Calculated properties

| Crystal | Symmetry | System | Functional | Remark | Result |
|---|---|---|---|---|---|
| Cu2C3S3 | P-1 | - | PBEsol | - | formation energy 0.03 eV/atom |
| Zn3LaN3 | P63/mmc | copper-for-zinc substitution (Cu_Zn) (4-fold site), 1/18 substitution | PBEsol | - | substitution energy 1.47 eV |
| In12Ga3Si2N13 | C2 | far pair | TASK | - | net spin moment of the cell 2 μB; largest spin moment on one atom 0.181 μB |
| Ga2Ru3Mn | P2/m | - | AM05 | - | net magnetic moment 0.42 μB/atom |
| Pd3Zr | I4/mmm | neutral vacancy on the palladium sublattice (V_Pd) (site 2 of 2), zirconium-rich, 32 atoms/cell | LDA | doubtful: it includes the strain energy of another functional's geometry | formation energy 1.59 eV |
| (100)-oriented Sn2Ru2Mg surface | P4/mbm | slab thickness = 3.7 Å | PBEsol | doubtful | density of states within about 0.2 eV of the Fermi level 0.855 states/eV per atom |
| In2S2Se | - | ultrathin sheet | LDA | - | electron affinity 6.10 eV |
| PdPtTe3S | - | nickel-for-platinum substitution (Ni_Pt) in a sheet, 1/4 substitution | rVV10 | - | density of states within about 0.4 eV of the Fermi level 0.508 states/eV per atom |
| In2ScY2 | P4/mbm | - | BEEF-vdW | - | density of states within about 0.2 eV of the Fermi level 0.980 states/eV per atom |
| Ti2Sn | I4/mmm | (001) surface, 4.5 Å film | r2SCAN | - | mean distance to the nearest neighbour 2.660 Å; distance between the film's outermost nuclei 2.602 Å; shortest distance between two atoms 2.602 Å |
| Rh6CoPt2 | - | (100) film, about 11 Å thick (on the ordered crystal's own axes), with Cu for the outermost Rh | PBEsol | - | calculated band gap 0.00 eV |
| Cu3AgCo | I4mm | neutral silver-on-cobalt antisite (Ag_Co), 25 atoms per supercell | r2SCAN | doubtful: the cells may be in different spin or electronic states, so their differences needn't come from the stated change | density of states within about 0.4 eV of the Fermi level 0.398 states/eV per atom; spin polarisation near the Fermi level -34.58 % |
| Cr3Rh4 | I4/mmm | - | HSE06 | doubtful: it includes the strain energy of another functional's geometry | formation energy 0.47 eV/atom |
| SrHSBr | P63mc | (11-20) surface, 11.7 Å film | HSE12s | doubtful: it includes the strain energy of another functional's geometry | surface energy 0.32 J/m2 |
| In3Pd2Ca2 | - | thin (110)-oriented layer, approximately 8 Å thick, indexed in the ordered unit cell, with Sr on the outermost Ca sites | r2SCAN | - | density of states within about 0.2 eV of the Fermi level 0.464 states/eV per atom |
| Ga6NiCa | P4/mmm | zinc-for-gallium substitution (Zn_Ga) (5-fold site), 1/24 substitution | PBEsol | - | substitution energy 0.07 eV |
| RbKAgP | Amm2 | - | LDA | - | calculated widest gap near the Fermi level 1.021 eV; calculated gap between filled and empty levels 1.021 eV |
| (010)-oriented Al5AuIrLa surface | Imm2 | slab thickness = 11.0 Å | r2SCAN | - | work function 3.96 eV |
| (100)-oriented GaNiV4 surface | Cmmm | slab thickness = 7.8 Å | HISS+SOC | doubtful: it includes the strain energy of another functional's geometry | surface energy 2.58 J/m2 |
| Ti8Mn2CoRh5 | I4/mmm | - | PBEsol | - | formation energy -0.64 eV/atom |
| AgAuZr4 | P4/mmm | - | r2SCAN+D3(BJ) | - | volume 20.9 Å³/atom |
| Au3PdZr2 | P4mm | nickel-for-palladium substitution (Ni_Pd), 1/4 substitution | PET-OMat-S (machine-learned potential) | - | substitution energy 0.78 eV |
| W2Zr13Hf3P18 | C2 | dopants far apart | PET-OMat-S (machine-learned potential) | doubtful: the cell, or its vacuum, may be too small for this result | interaction energy of the pair (negative for attraction) 0.128 eV |
| Pt2CuCa7O12 | C2 | chlorine-for-oxygen substitution (Cl_O) (site 3 of 6), 1/24 substitution | r2SCAN | - | lattice constant a 9.197 Å; lattice constant b 9.495 Å; lattice constant c 6.509 Å; mean distance from the doped site to its nearest neighbour 2.314 Å; change in volume per atom 2.907 % |